Calculated properties

ScMgZrZn (P4mm) by DFT (r2SCAN) => states at the Fermi level 0.51 per eV per atom
Ba-Zn compound BaZn (Pm$\bar{3}$m) by DFT (r2SCAN) => states at the Fermi level 0.72 per eV per atom
TiVWMo (F-43m) by DFT (r2SCAN) => states at the Fermi level 0.81 per eV per atom
scandium iron germanide (ScFeGe) (P4/nmm) by DFT (r2SCAN) => states at the Fermi level 0.53 per eV per atom
cobalt aluminum americium sulfide (CoAlAm$_{3}$S$_{7}$) (P6$_{3}$) by DFT (r2SCAN) => states at the Fermi level 0.62 per eV per atom
AuTe2S (P-1, triclinic) by r2SCAN+rVV10 => states at the Fermi level 0.32 per eV per atom
K-Eu-Pd compound KEuPd$_{4}$ (F$\bar{4}$3m) by DFT (r2SCAN) => states at the Fermi level 1.19 per eV per atom
Y-Ga-Al compound Y$_{2}$Ga$_{3}$Al (Fmmm) by DFT (r2SCAN) => states at the Fermi level 0.39 per eV per atom
RhIrAsO$_{6}$ (P$\bar{3}$1c) by DFT (r2SCAN) => states at the Fermi level 0.35 per eV per atom
Ba-Ir-Zn compound Ba$_{3}$Ir$_{2}$Zn$_{7}$ (I4/mmm) by DFT (r2SCAN) => states at the Fermi level 0.34 per eV per atom
BaSnBi (Cmcm) by r2SCAN+rVV10 => states at the Fermi level 0.37 per eV per atom
yttrium titanium platinum silicide (Y$_{2}$TiPt$_{3}$Si$_{4}$) (P$\bar{4}$m2) by DFT (r2SCAN) => states at the Fermi level 0.32 per eV per atom